Formula  Symmetry  Case  Functional  Remark  Result
YIr3Al2  P6/mmm  -  HSE06 hybrid DFT  -  electronic density of states near the Fermi level (within about 0.4 eV) 0.452 states/eV per atom; VRH shear modulus G 106.3 GPa; Young's modulus (Voigt–Reuss–Hill average) 269.1 GPa; elastic stiffness coefficient c11 337.5 GPa; elastic stiffness coefficient c12 96.06 GPa; elastic stiffness coefficient c13 127.8 GPa
Cs2AgAuTe2  P-6m2  Ba incorporated on the Cs sublattice (BaCs), site fraction 1/8  optB88-vdW  doubtful: it includes the strain energy of another functional's geometry  ΔE_sub -0.50 eV
CaY2AlO  P4/mmm  neutral O vacancy (VO), supercell size: 30 atoms, reference: pure elements  SevenNet-0 (machine-learned potential)  -  formation energy E_f 7.03 eV
Pb4SnSSe4  C2/m  (110) face, 8.1 Å thick film  r2SCAN+SOC  -  calculated Eg^dir 1.042 eV
Pb4SnS5  R-3m  (11-20) face, 8.3 Å thick film  GGA-PBEsol  -  γ_surf 0.33 J m⁻²
Rb2RuCl5Br  I4mm  (100) face, 7.0 Å thick film  HSEsol  -  magnetic moment 0.22 Bohr magnetons per atom
Ag5Cu4  P31m  -  HSE06 hybrid DFT  -  electronic density of states near the Fermi level (within about 0.4 eV) 0.254 states/eV per atom
UNi2P2  I4/mmm  (100) face, 5.6 Å thick film  DFT-LDA  -  calculated band gap Eg 0.00 eV
MgYPd  Pnma  (001) face, 8.6 Å thick film  HSE06 hybrid DFT  -  WF 3.00 eV
In5AlAs2Sb4  P1  neutral antisite As on the Sb sublattice (AsSb) (site 4 of 4), supercell size: 36 atoms, reference: pure elements  optB86b-vdW  doubtful: it includes the strain energy of another functional's geometry  formation energy E_f -0.33 eV
ErPdBi  F-43m  -  HSE06 hybrid DFT  -  electronic density of states near the Fermi level (within about 0.4 eV) 0.046 states/eV per atom; degree of spin polarisation around EF 12.77 %; largest local spin magnetic moment μ_spin 2.986 μB
KNaAuAsO4  I-4  -  DFT-LDA  -  cell volume per atom 14.3 Å3/atom